Simulation summary

ZrMnRh2 (Fm-3m) by r2SCAN → mean Bader charge (Zr) 1.71 e, mean Bader charge (Mn) 0.68 e, mean Bader charge (Rh) -1.19 e
C5H3NOS (P21/c) by r2SCAN+rVV10 → mean Bader charge (C) 0.26 e, mean Bader charge (H) 0.30 e, mean Bader charge (O) -1.22 e, mean Bader charge (N) -1.32 e, mean Bader charge (S) 0.36 e
La3Te2S2 (C2/m) by r2SCAN+rVV10 → mean Bader charge (La) 1.75 e, mean Bader charge (Te) -1.30 e, mean Bader charge (S) -1.33 e
Sr3NiRu2O9 (P-3m1) by r2SCAN+U → mean Bader charge (Sr) 1.65 e, mean Bader charge (Ni) 1.42 e, mean Bader charge (Ru) 2.11 e, mean Bader charge (O) -1.18 e
Sr3Zn3In (Cmcm) by r2SCAN → mean Bader charge (Sr) 1.26 e, mean Bader charge (Zn) -0.89 e, mean Bader charge (In) -1.10 e
AuAlS2 (C2/c) by r2SCAN+rVV10 → mean Bader charge (Au) 0.17 e, mean Bader charge (Al) 2.34 e, mean Bader charge (S) -1.25 e
inverse Heusler Mn2NiGa (F-43m) by r2SCAN → mean Bader charge (Mn) 0.37 e, mean Bader charge (Ni) -0.56 e, mean Bader charge (Ga) -0.18 e
Hf3VRu2 (P4/mmm) by r2SCAN → mean Bader charge (Hf) 1.31 e, mean Bader charge (V) -0.47 e, mean Bader charge (Ru) -1.73 e